Computed values

Q: What does PBE+D3(BJ) give for a two-dimensional structure of InSbSe3 in R3m, no. 160 (1-layer) (remark: doubtful)?
A: The CBM depth below vacuum is 5.0 eV.

Q: What does PBEsol+D3 give for the rutile ZnF2(110) surface (t_film = 13.6 Å)?
A: The CBM depth below vacuum is 4.8 eV.

Q: What does r2SCAN meta-GGA give for a (001)-oriented film of strontium telluride (SrTe) (thickness of about 13 Å, with substitution of the outermost Sr by Ca)?
A: The CBM depth below vacuum is 2.8 eV.

Task: estimate the DFT (PBE) result for the Al4C2Si(11-20) surface in R-3m, no. 166 (t_film = 7.1 Å).
Answer: CBM depth below vacuum 3.8 eV